DFT results

Calculations on KNaO (P4/nmm) with r2SCAN+rVV10 yield a net magnetic moment of 0.00 μB per atom.
With r²SCAN, we obtain for Li2NiAl3 (P-3m1) a net magnetic moment of 0.00 μB per atom.
Calculations on BaPb2S3 (Pmmn) with r2SCAN+rVV10 yield a net magnetic moment of 0.00 μB per atom.
With r²SCAN, we obtain for orthorhombic BC2Li (Cmcm) a net magnetic moment of 0.00 μB per atom.
Calculations on tetragonal AgCu2S2 (P-42_1m) with r²SCAN yield a net magnetic moment of 0.00 μB per atom.
With r²SCAN, we obtain for trigonal NaNiSb2 (P-3m1) a net magnetic moment of 0.00 μB per atom.
Calculations on trigonal In2Li3Sn (P-3m1) with r²SCAN yield a net magnetic moment of 0.00 μB per atom.
With r²SCAN, we obtain for hexagonal AlCNbZr (P-6m2) a net magnetic moment of 0.00 μB per atom.
Calculations on Li8GeO6 (P63cm) with r²SCAN yield a net magnetic moment of 0.00 μB per atom.
Calculations on TlYSe2 (R3m) with r²SCAN yield a net magnetic moment of 0.00 μB per atom.
With r2SCAN+rVV10, we obtain for hexagonal NaSe (P6_3/mmc) a net magnetic moment of 0.00 μB per atom.
With r²SCAN, we obtain for hexagonal AgBaP (P6_3/mmc) a net magnetic moment of 0.00 μB per atom.
With PBEsol, we obtain for hexagonal B2CTi2 (P6_3/mmc) a net magnetic moment of 0.00 μB per atom.
With r²SCAN, we obtain for MgAuScS3 (P3m1) a net magnetic moment of 0.00 μB per atom.
Calculations on monoclinic Br2NbO (C2) with rev-vdW-DF2 yield a net magnetic moment of 0.00 μB per atom.
With r2SCAN+rVV10, we obtain for ullmannite-type NiSbSe a net magnetic moment of 0.00 μB per atom.